With SCAN+rVV10, we obtain for the SrPdTe(110) surface in #109 (9.4-Å-thick slab) an ionization potential of 3.8 eV.
Calculations on the ZrFeRhGa(110) surface in #216 (6.5-Å-thick slab) with PBEsol+DMFT yield a largest lasting moment of a d shell in the paramagnet of 1.841 μB, a largest instantaneous moment of a d shell of 2.343 μB and a mass enhancement of the quasiparticles of 2.890.
Calculations on the NiAlS$_{2}$(110) surface in #122 (3.7-Å-thick slab) with PBEsol yield a mean distance to the nearest neighbour of 2.228 Å, a distance between the film's outermost nuclei of 2.149 Å and a shortest distance between two atoms of 2.203 Å.
With LDA, we obtain for the (100) surface of Ti6MoCu in I4/mmm (10.7 Å film) a work function of 4.2 eV.